Computed values

- Li2EuGeS4 (I-42m), (100) surface, ending in 2 S over Li2EuGe, from the bulk band edges: hybrid DFT (HSE06) IP 6.2 eV
- Cu₂CdSiTeS₃ (Cm), (111̄) facet, top layer half a plane of Cd, then S, from the bulk band edges: hybrid DFT (HSE06) IP 5.6 eV
- SrSi₆N₈ (Imm2), (110) facet, top layer half a plane of Sr, then N, from the bulk band edges: DFT (r2SCAN) IP 4.7 eV
- CuAu-ordered InGaP₂, (112) facet, top layer P, then InGa, from the bulk band edges: hybrid DFT (HSE06) IP 5.6 eV
- AgVOF₄ (P2₁/c), (100) facet, top layer F (out of VF), then 2 F, V (out of VF) and AgO, from the bulk band edges: hybrid DFT (HSE06) IP 9.2 eV
- NaAl5Ti2O12 (Pbam), (100) surface, ending in O over Ti, Al and 2 O, from the bulk band edges: hybrid DFT (HSE06) IP 9.3 eV
- Mg₂ScNbO₆ (R3), (112̄0) facet, top layer O, then O and O, from the bulk band edges: DFT (r2SCAN) IP 7.3 eV
- Sr₂MnTiO₆ (Fm3̄m), (111) facet, top layer half a plane of Mn, then SrO₃, from the bulk band edges: hybrid DFT (HSE06) IP 5.0 eV